Calculated properties

- ordered ZnS0.25Se0.25Te0.5 in R3m, neutral S antisite on the Te site (site 1 of 2), relative to the pure elements, supercell of 32 atoms: DFT-r2SCAN formation energy E_f -0.79 eV
- YScCu in P31m, neutral vacant Cu site (3-fold site), relative to the pure elements, supercell of 27 atoms: DFT-HSE06 (remark: doubtful: it includes the strain energy of another functional's geometry) formation energy E_f 1.03 eV
- Cd5ZnS5Se in Cm, neutral Se-on-S antisite (site 4 of 5), 36-atom cell, from the pure elements: MACE-MPA-0 (machine-learned potential) formation energy E_f 0.01 eV
- Cu2GeTe3 in Fdd2, neutral vacant Te site (site 3 of 3), relative to the pure elements, supercell of 24 atoms: r2SCAN+SOC (remark: doubtful: it includes the strain energy of another functional's geometry) formation energy E_f 1.46 eV